HSE06 on r2SCAN+rVV10 geometries run on non-polar orthorhombic (Pbcn) ZrO2 with Sc on 12.5% of the cation sites and Ta on 12.5% of the cation sites, stress-free, one quasi-random Zr24Sc4Ta4O64 cell (remark: not checked against measurements) finished: calculated VBM–CBM gap (counting any defect levels) = 5.72 eV
r2SCAN molecular dynamics run on clean Pt(111) surface, one impact of a neutral 4 eV Xe atom, projectile launched 45° from the normal, aimed to miss one top-layer platinum atom by 1.34 Å and another by 1.03 Å, 0 K substrate, depths taken from the highest host atom, negative above it (remark: one trajectory, not a mean) finished: r(projectile–nearest atom) at t = 166.1 fs = 2.39 Å, r(projectile–nearest atom) at t = 172.1 fs = 2.39 Å, r(projectile–nearest atom) at t = 250.1 fs = 3.07 Å, r(projectile–nearest atom) at t = 286.1 fs = 3.28 Å, r(projectile–nearest atom) at t = 322.1 fs = 3.59 Å, r(projectile–nearest atom) at t = 394.1 fs = 4.38 Å
RPBE//rev-vdW-DF2 run on Al(CH3)2Br* → Al(CH3)2* + Br* on Al/Sc-terminated Al3Sc(111) (remark: this method puts whole depositions too far uphill) finished: reaction energy with each species adsorbed separately = -0.17 eV
a mean-field microkinetic model on r2SCAN+rVV10//rev-vdW-DF2 (worse than guessing on published processes) run on IrCl(CO)3/O3 thermal ALD process for Ir on Ir(111), doses: 10 Pa for 2 s then 100 Pa for 10 s, with 5 s purges (remark: this model missed its lab check; the model has no sink for the precursor's carbon, so any that stays limits growth; saturation is unsure, as dense layers rebuild the surface; no growth of Ir, with solid IrO2 favoured; that may be false, as this functional puts deposition too far uphill) finished: net Ir gain per ALD cycle at a substrate temperature of 200 °C = 0.00 atoms/nm²
ωB97M-V//r2SCAN+rVV10 run on bare α-Al2O3(1-102), etch step HCl(g) → Cl (on 1 Al) + H (on 1 O) (HCl splitting its H-Cl bond, starting over Al and O), 1.22 nm² cell (remark: not checked against measurements) finished: adsorption energy before reaction (negative if bound) = -0.56 eV, reaction energy referenced to the separated reactants = -2.02 eV
r2SCAN+rVV10//rev-vdW-DF2 run on the reaction SiCl3I* → SiCl3* + I* on Si-terminated C49-TiSi2(021) (axes a < c < b) (remark: not checked against measurements) finished: reaction energy with each species adsorbed separately = -1.60 eV
PBEsol run on otherwise H-covered Si(001)-2×1, band of the Si-Cl stretch of Cl bonded to Si (mixed with the motion of the slab's own bonds; one mode per cell) at the reacting site after the step BCl3(g) → BCl2* + Cl* (at the two atoms of one dimer (bare Si and bare Si)), 2.4 nm² cell (remark: not checked against measurements; the product may have lower forms) finished: integrated IR absorption intensity per cell, polarised along the surface normal = 17 km/mol
ωB97M(2) with measured sublimation enthalpies and rev-vdW-DF2's formation energy of the solid run on the reaction CoCp2(g) + 2 Al(CH3)2Cl(g) + 6 H2(g) → CoAl(s) + Al(CH3)Cl2(g) + 2 CH3CHCH2(g) + 2 C2H4(g) + CH3(g) + 2 CH4(g) (remark: the same calculation in ωB97M-V missed its lab check) finished: ΔH_rxn(298 K) = -0.82 eV
HISS run on substitutional chlorine impurity (Cl_O) in amorphous In-Ga-Zn-O of composition In:Ga:Zn = 5:1:3, parent site O, CN = 4: Zn (2.10 Å), In (2.10, 2.12, 2.33 Å) (remark: a learned potential made the glass; not checked against measurements; one site in one model) finished: reaction energy for filling the oxygen vacancy with ½Cl2 (charge state 0 → +1, Fermi level at the CBM, negative if favorable) = -1.78 eV, reaction energy for filling the oxygen vacancy with ½Cl2 (charge state +2 → +1, Fermi level at the CBM, negative if favorable) = -2.23 eV
ωB97M-V//ωB97X-D3(BJ) run on the gas-phase dissociative electron attachment e⁻ + SeH(NCO) → Se(NCO) + H⁻ (remark: not checked against measurements) finished: thermodynamic threshold energy at 0 K = 2.18 eV
r²SCAN run on amorphous InGaZnO4 (quenching rate = 3 K/ps) with one O atom replaced by N, charge +1, as N bonded to an O, with O bonded to Zn at 1.99 Å, In at 2.30 Å, and N bonded to Ga at 1.96 Å, Zn at 1.97 Å, In at 2.19 Å (remark: a learned potential made the glass) finished: O–N bond distance = 1.500 Å, highest harmonic frequency from a partial Hessian of the defect atoms only = 801 cm^-1, Bader charge q_Bader of that O = -0.88 e, Bader charge q_Bader of that N = -0.88 e
PBE0-D3(BJ) run on gas-phase reaction BFCl2 → BCl2 + F (remark: not checked against measurements) finished: bond dissociation enthalpy, ΔH_298 = 670.8 kJ mol⁻¹, reaction entropy at 298 K and 1 bar = 142 J/(mol K)
PBEsol (partly with r2SCAN force constants) + T-matrix run on 3C-silicon carbide in F-43m, #216, N_i, charge-neutral, 1 unpaired spin (remark: not checked against measurements; leaves out scattering by the defect's spin or reorientation; from a small supercell, whose images affect the defect strongly; rough, as its distortion may be an artifact of one k-point) finished: resonance frequency for phonon scattering = 4.4 THz
ωB97X-D3(BJ) run on gaseous CoBr3⁺, quartet, rearranged, cation of: cobalt tribromide finished: zero-point energy E_ZP = 0.064 eV
LDA + Kubo-Greenwood on PBEsol geometries run on structurally amorphous Mo80O20, static configuration from a melt quench (remark: the same calculation in r2SCAN missed its lab check on glasses; a learned potential made the glass) finished: residual resistivity ρ_0 = 134 micro-ohm cm
RPBE//rev-vdW-DF2 run on TiHN* on N/Ti-terminated TiN(100) (remark: the same calculation in rev-vdW-DF2 missed its lab check) finished: energy of formation from Ti(s), NH3(g) and H2(g) = 0.80 eV
B3LYP-D4/C-PCM run on the first transition state in the aqueous cleavage of the Si-N bond of Si(NHSiH3)2F-NHSiH3 (a cluster model of silicon nitride) by H2SO4, 3 further explicit waters, etchant at 1 mol/L, its parts already together, associative path; at this point: Si-O forms and 2 H transfers finished: Si–N distance to the leaving group = 1.826 Å, imag. freq. (abs. value) = 69 cm^-1, internuclear distance of the nascent Si–O bond = 2.348 Å, angle between the incoming and leaving groups at the reaction center = 83 °
r²SCAN run on rhodium in Fm-3m, #225, substitutional Te solute on the Rh site at a coherent (111) twin boundary (remark: this method missed its lab check) finished: change in fault energy per 1% of sites, estimated for a dilute random solid solution = -3.7 mJ/m²
PBEsol run on isolated Cu adatom on the bare RuO2(110) surface, unreacted adsorbed state (remark: the same calculation in r2SCAN+rVV10 missed its lab check; the slab's magnetism may be an artefact) finished: energy gain on adsorption of an isolated atom, E(slab) + E(free atom) − E(adatom/slab) = 2.47 eV
r2SCAN-D4//ωB97X-D3(BJ) run on the gas-phase dissociation RuH(CO) → Ru(CO) + H (remark: not checked against measurements) finished: ΔE_diss(0 K) = 2.84 eV
RPBE on r2SCAN geometries run on added W atom in a-Hf41Si11N48, relaxed from the largest voids, site-averaged (remark: not checked against measurements; a learned potential made the glass) finished: insertion energy relative to bulk W = 2.03 eV
r²SCAN run on Zr-doped wurtzite Al0.75Sc0.25N with Zr on 12.5% of cation sites and charge-compensating vacancies on 4.17% of cation sites, fully relaxed Al28Sc12Zr6N48 supercell, one special quasi-random structure (remark: not checked against measurements) finished: lattice parameter a = 3.336 Å, unit-cell parameter c = 4.876 Å
rev-vdW-DF2 run on an adlayer of tmeda on Ni(111), 0.85 nm² cell, tmeda: tetramethylethylenediamine (remark: not checked against measurements) finished: average binding energy per adsorbate at 1.2 per nm², with negative meaning bound = -1.58 eV, average binding energy per adsorbate at 2.4 per nm², with negative meaning bound = -1.07 eV
r2SCAN on r2SCAN+rVV10 geometries run on clean Mo(110) surface, adsorbed product of the step NH2* → NH* + H* (earlier: NH2 is adsorbed alone), adsorbate coverage of 0.89 per nm² (remark: the product may have lower forms) finished: work function (WF) of the surface with the adsorbed species = 4.38 eV
HSE06 run on monoclinic hafnium oxide, Si_Hf–O_i complex, charge -1, spin 1/2, about C1 symmetry, nucleus: O with 1 Si at 1.63 Å and 1 Hf at 2.23 Å, part of the defect, 1.98 Å from the atom with the most spin (remark: this charge is never the stable one) finished: smallest-magnitude principal value of the ¹⁷O hyperfine tensor = -12.5 MHz, intermediate-magnitude principal value of the ¹⁷O hyperfine tensor = -14.4 MHz, ¹⁷O principal hyperfine coupling constant (largest in magnitude) = -250 MHz, core contribution to the ¹⁷O Fermi contact term = 66.8 MHz
r2SCAN+rVV10 run on bare β-Si3N4(0001), etch step HCl(g) → Cl (on 1 Si) + H (on 1 N) (HCl splitting its H-Cl bond, starting over Si and N), 1.50 nm² cell (remark: the surface is metastable, as it has a lower form) finished: change in zero-point energy upon adsorption, before reaction = 0.08 eV, ΔZPE of reaction, from isolated reactants to product = 0.17 eV
B2GP-PLYP-D3(BJ)//ωB97X-D3(BJ) run on gas-phase dissociation Ru(allyl)Br → Ru(allyl) + Br (remark: not checked against measurements) finished: ΔE_diss(0 K) = 3.58 eV
transition-state theory on rev-vdW-DF2//r2SCAN+rVV10 run on clean W(110) surface, reaction MoOCl4 → MoOCl3* + Cl* at a full inhibitor layer of 3-hexyne (bound by hexyne → C6H9* + ½ H2; 3.4 per nm²), in-plane cell area 1.48 nm², pressure of the gas 10 Pa (remark: not checked against measurements; a product has no bond to the surface, and might desorb; each molecule is taken to wait as the bound ion; its electronic state is in doubt; the adsorbed precursor is ionized, so this holds only at about one per cell; the product can fall back, so it assumes a further step that takes 1 s; with estimated vibrations) finished: lg(r_net / s⁻¹) per site, competing pathways excluded, T = 250 °C = -3.6, lg(r_net / s⁻¹) per site, competing pathways excluded, T = 400 °C = -5.8, lg(r_net / s⁻¹) per site, competing pathways excluded, T = 550 °C = -7.3
harmonic transition-state theory on rev-vdW-DF2 run on loss of one I atom from adsorbed SiH2I to the surface, forming SiH2* and I*, on Si-terminated CoSi2(111) (remark: this method missed its lab check on barriers) finished: log10(k_f/s⁻¹) at 200 °C = 12.0, log10(k_f/s⁻¹) at 300 °C = 12.1, log10(k_f/s⁻¹) at 400 °C = 12.1, log10 of the site-normalized backward rate constant in s⁻¹ at unit coverages, 300 °C = 8.5
optB88-vdW//rev-vdW-DF2 run on the reaction NH3* + Br* → NH2* + HBr* on Si-terminated TiSi(210) (axes b < c < a) (remark: not checked against measurements) finished: reaction energy with each species adsorbed separately = 1.55 eV
HSE06 on r2SCAN geometries run on amorphous In-Ga-Zn-O (In:Ga:Zn = 5:1:6), O atom (neighbours In at 2.23 Å (which has 6 O), In at 2.36 Å (6 O), Zn at 2.38 Å (5 O), In at 2.39 Å (4 O), In at 2.40 Å (6 O); 2.5 Å from the defect) at an O vacancy (charge +1; the missing O was bonded to 2 In and 2 Zn; nearest metals In at 1.7 Å, In at 2.1 Å, Zn at 2.4 Å, Zn at 2.7 Å and Zn at 2.9 Å) (remark: a learned potential made the glass; it may ionize in a larger cell; this form is never the stable one in HSE06) finished: s contribution to the local spin moment in the PAW sphere = 0.006 electrons, atomic p spin population (PAW sphere) = 0.063 electrons
PBEsol + transition-state theory with r2SCAN vibrations run on Al3Nb in I4/mmm, stoichiometric crystal, D022 structure (remark: the same calculation in r2SCAN missed its lab check on diffusion in compounds; leaves out a mechanism that could be faster; a lower path may exist) finished: activation energy for net-transport (non-tracer) diffusion of Al along the c axis at 300 °C = 3.20 eV, lg D of Al parallel to c at 100 °C, mass-transport diffusivity rather than tracer diffusivity, D in cm² s⁻¹ = -43.9, lg D of Al parallel to c at 300 °C, mass-transport diffusivity rather than tracer diffusivity, D in cm² s⁻¹ = -28.9, lg D of Al parallel to c at 400 °C, mass-transport diffusivity rather than tracer diffusivity, D in cm² s⁻¹ = -24.7